Computed values

Task: estimate the PBEsol result for Zr3AgAu5Al3 intermetallic (No. 44).
Answer: bulk modulus K 146 GPa

Q: What does PBEsol give for SnSi3Ge2N8 (No. 6)?
A: The bulk modulus K is 154 GPa.

Q: What does PET-MAD-S 1.6 (machine-learned potential) give for magnesium mercury sulfide (MgHg3S4) (No. 115)?
A: The bulk modulus K is 55 GPa.

Q: What does r2SCAN give for La3Mg2Ga intermetallic (No. 164)?
A: The bulk modulus K is 40 GPa.

Task: estimate the BEEF-vdW result for cesium rubidium beryllium arsenide (Cs2Rb2BeAs2) (No. 166).
Answer: bulk modulus K 12 GPa

Q: What does PBEsol give for lanthanum lead oxide (La6Pb3O2) (No. 139)?
A: The bulk modulus K is 61 GPa.

Q: What does HSE06 give for SrMgLaIn intermetallic (No. 99)?
A: The bulk modulus K is 32 GPa.

Task: estimate the PET-MAD-S 1.6+D3(BJ) (machine-learned potential) result for Cs2SrPb2Se2S2 (No. 12).
Answer: bulk modulus K 21 GPa

Task: estimate the HSE06 result for HfAs2 (P4/nmm).
Answer: bulk modulus K 125 GPa

In experiments on NaCl (Fm-3m), the bulk modulus is 24 GPa (rock salt).
Q: What does PBEsol give for rock-salt NaCl (No. 225)?
A: The bulk modulus K is 26 GPa.

Task: estimate the PET-MAD-S 1.6 (machine-learned potential) result for Na2In2S3Se (C2).
Answer: bulk modulus K 31 GPa

Q: What does PBEsol give for rubidium sodium lithium sulfide (Rb2NaLiS2) (No. 115)?
A: The bulk modulus K is 26 GPa.

Q: What does PBEsol give for potassium thallium indium fluoride (KTlIn2F4) (No. 6)?
A: The bulk modulus K is 22 GPa.

Q: What does SevenNet-l3i5 (machine-learned potential) give for titanium niobium aluminum carbide (Ti5NbAl2C4) (No. 156)?
A: The bulk modulus K is 168 GPa.

Task: estimate the PBEsol result for gallium niobium oxide (GaNbO4) (No. 216).
Answer: bulk modulus K 92 GPa

Task: estimate the PET-OMAD-S (machine-learned potential) result for TaMoRuPt intermetallic (No. 47).
Answer: bulk modulus K 287 GPa